DFT results

- bare W(110) against amorphous Si$_{3}$N$_{4}$ having 4.3 NH$_{2}$ and 4.3 NH sites per nm², initial uptake of bis(cyclopentadienyl)dimethylhafnium after the inhibitor acetylacetone (enol) (100 Pa; a full layer wherever it stays), P$_{prec}$ = 10 Pa: transition-state theory on optB88-vdW//r2SCAN+rVV10 (no better than guessing on published processes) (remark: r2SCAN+rVV10 missed its lab check on sticking probabilities; first steps on ideal surfaces, not a film's selectivity; one patch of a glass that a learned potential made; the limits are for a further step that takes 1 s or no time; the slab has a lower form; this approach missed its lab check on selectivity; uptake on W(110) is rough) lower limit of log_10[R$_{uptake}$(W(110))/R$_{uptake}$(Si$_{3}$N$_{4}$)] at 150 °C 34.1, lower limit of log_10[R$_{uptake}$(W(110))/R$_{uptake}$(Si$_{3}$N$_{4}$)] at 250 °C 27.4, lower limit of log_10[R$_{uptake}$(W(110))/R$_{uptake}$(Si$_{3}$N$_{4}$)] at 350 °C 22.6, upper end of the range of log10(rate on W(110) / rate on Si$_{3}$N$_{4}$) for uptake at 150 °C 68.6, upper end of the range of log10(rate on W(110) / rate on Si$_{3}$N$_{4}$) for uptake at 250 °C 55.3, upper end of the range of log10(rate on W(110) / rate on Si$_{3}$N$_{4}$) for uptake at 350 °C 46.0